We ran DFT (LDA) on Ta₂Pt₂S₅ClSe₂ (P3m1) (long dopant–dopant distance) (remark: doubtful: the cells may differ in a second way, such as a distortion that only some of them made, so their differences needn't come from the stated change) and found that its D(E) averaged from about 0.4 eV below to about 0.4 eV above EF is 0.378 states/eV per atom. When Pb₃Sn₂Se₄S (Cm) is calculated with DFT-HSE06, the calculated band gap is 0.53 eV. When InAl₂Sb₃ (112̄0) (P3m1) (8.9 Å thick film) is calculated with PBE+D3 (remark: doubtful: it includes the strain energy of another functional's geometry), the surface energy σ is 0.59 J m-2. We ran DFT (LDA) on RuPt (112̄0) (P6̄m2) (5.5 Å thick film) and found that its D(E) averaged from about 0.2 eV below to about 0.2 eV above EF is 1.746 states/eV per atom. We ran DFT-PBEsol on ZrO₂ (1 0 0) (P4₂/nmc) (7.2 Å thick film) and found that its ⟨dNN⟩ is 2.012 Å, its film thickness measured between the outermost atomic centers is 5.678 Å and its shortest interatomic distance d_min is 1.994 Å. We ran r2SCAN0 on NaAgGeS3 (P21) (remark: doubtful: it includes the strain energy of another functional's geometry) and found that its excess enthalpy over a mechanical mixture of Cmc21 Ag₂GeS₃ and Cmc21 Na₂GeS₃ is 5.449 meV per atom. When TaAg₃ (1 1 1) (Pm3̄m) (7.2 Å thick film) is calculated with DFT-PBE, the calculated band gap is 0.00 eV. When CoNiB₂ (1 0 0) (P2₁/m) (7.4 Å thick film) is calculated with DFT-PBE, the electron work function is 4.97 eV. We ran DFT-PBE on V_Al× in wurtzite AlN (P6₃mc) (36-atom supercell at -1.5% equibiaxial strain parallel to (0001), N-rich growth conditions) and found that its defect formation energy is 6.35 eV. When V_In× in CuAu-ordered InGaP₂ (P4̄m2) (supercell size: 32 atoms, reference: pure elements) is calculated with MACE-MPA-0 (machine-learned potential), the defect formation energy is 2.38 eV. When cubic diamond (C) is calculated with DFT-PBE, the polycrystalline longitudinal sound velocity is 17.95 km/s, the aggregate shear-wave velocity VS is 12.18 km/s and the Debye temperature (elastic) is 2217 K. Measurements on it find a longitudinal speed of sound of 18 km/s (diamond, 293 K), a transverse speed of sound of 12.31 km/s (cubic, 298 K, quasi-isotropic) and a Debye temperature of 1860 K (diamond, approximate value). When MgZn₂In₂O₆ (R3m) is calculated with DFT-PBEsol, the enthalpy of formation is -1.73 eV per atom. When a neutral Si vacancy (next to 3 Ge, 3 Mo, 2 Si and 2 W) in WMoGe2Si2 (Amm2) (36-atom cell, from the pure elements) is calculated with DFT-r2SCAN, the defect formation energy is 2.37 eV. When AgAuS (1 0 0) (Cmcm) (6.7 Å thick film) is calculated with DFT-PBEsol, the calculated direct gap Eg,dir is 1.088 eV. We ran DFT-PBEsol on Ti₂HfCN₂ (0 1 0) (Imm2) (6.5 Å thick film) and found that its D(E) averaged from about 0.2 eV below to about 0.2 eV above EF is 0.306 states/eV per atom. We ran MACE-MPA-0+D3(BJ) (machine-learned potential) on BiAlS₃ (P3m1) and found that its enthalpy of formation is -0.72 eV per atom. We ran PBE+D3(BJ) on a freestanding sheet of WSSe (P3̄m1) (1L) (remark: doubtful) and found that its ionisation energy is 5.02 eV. When B2 MgAg is calculated with DFT-PBEsol, the D(E) averaged from about 0.2 eV below to about 0.2 eV above EF is 0.280 states/eV per atom and the Fermi-surface average of vF is 12.72 10⁵ m/s. We ran DFT-PBEsol on a freestanding sheet of Mo₂S₃Te and found that its ionisation energy is 5.31 eV. We ran PBE+D2 on a freestanding sheet of NiSO (R3m) (1L) (remark: doubtful) and found that its E_vac − E_CBM is 5.19 eV. We ran PET-OMat-S (machine-learned potential) on the (11-20) surface of Li4SSe (R-3m) (4.2 Å film) and found that its surface energy σ is 0.41 J m-2. When a freestanding sheet of Sn₃S₂Se₄ (Cm) (1L) is calculated with r2SCAN+D3(BJ) (remark: doubtful), the E_vac − E_CBM is 5.14 eV. We ran B3LYP on PbMg₅S₂Se₄ (Cm) and found that its calculated band gap is 2.69 eV. When Ti_In in ScInN₂ (R3̄m) (biaxially strained by +1.6% in the (0001) plane ({111} in cubic notation), substituted fraction 1/7) is calculated with DFT-r2SCAN (remark: doubtful), the substitutional energy is -2.75 eV.